crystal & space group & functional & remark & formation energy [eV per atom] \\
\hline
Hg4SSe3 & P3m1 & MS2 & doubtful: it includes the strain energy of another functional's geometry & -0.19 \\
CaMnSb2 & I4/mmm & PET-OMat-S (machine-learned potential) & not the ground state & -0.38 \\
Li2TaNbO6 & R-3 & DFT (r2SCAN) & doubtful: it includes the strain energy of another functional's geometry & -2.90 \\
PtZnGa2 & P-3m1 & DFT (r2SCAN) & - & -0.37 \\